NbMo3S7Se (Cm), neutral S vacancy (site 2 of 7), 24-atom cell, from the pure elements
functional: rVV10
formation energy: 3.16 eV

LuAlO3 (LuAP) (Imma, #74), neutral vacant O site (Va_O) (3-fold site), 40-atom supercell, referenced to the pure elements
functional: MACE-MPA-0 (machine-learned potential)
formation energy: 7.29 eV

TaWSe4 (P-6m2, #187), neutral vacant Ta site (Va_Ta), 24-atom supercell, referenced to the pure elements
functional: rev-vdW-DF2
formation energy: 3.73 eV

Sc3Ga2Al3P8 (Cmm2, #35), neutral Ga-on-P antisite defect (Ga_P) (next to 2 Al, 1 Ga and 1 Sc), 32-atom supercell, referenced to the pure elements
functional: DFT (r2SCAN)
formation energy: 2.95 eV

Hf6MnAs2 (P31m), neutral Mn-on-Hf antisite (14-fold site), 27-atom cell, from the pure elements
functional: hybrid DFT (HSE06)
remark: doubtful: it includes the strain energy of another functional's geometry
formation energy: 1.12 eV

NaSr4B3N6 (Im-3m, #229), neutral vacant N site (Va_N), 28-atom supercell, referenced to the pure elements
functional: DFT (r2SCAN)
formation energy: 4.25 eV

HfTiGe2O8 (Cm, #8), neutral native Ge interstitial (Ge_i), 36-atom supercell, referenced to the pure elements
functional: DFT (r2SCAN)
formation energy: 4.15 eV

Yb5Sn3 (I4/mcm, #140), neutral vacant Sn site (Va_Sn) (10-fold site), supercell size: 32 atoms, chemical potential limit: Sn-rich
functional: DFT (r2SCAN)
remark: doubtful
formation energy: 3.12 eV

Cd5HgSe4Te2 (Cm, #8), neutral vacant Se site (Va_Se) (site 4 of 4), 36-atom supercell, referenced to the pure elements
functional: PET-OMat-S (machine-learned potential)
formation energy: 2.45 eV

Mg6RhAg2 (P-3m1, #164), neutral Rh-on-Ag antisite defect (Rh_Ag), 36-atom supercell, referenced to the pure elements
functional: hybrid DFT (HSE06)
remark: doubtful: it includes the strain energy of another functional's geometry
formation energy: -1.11 eV

Hf2GeAs3 (P-4m2), neutral As vacancy (5-fold site), 24-atom cell, from the pure elements
functional: DFT (r2SCAN)
formation energy: 2.31 eV

Sr2NiTaO6 (I4/m, #87), neutral vacant O site (Va_O) (6-fold site), 40-atom supercell, referenced to the pure elements
functional: DFT (PBEsol)
remark: doubtful
formation energy: 2.73 eV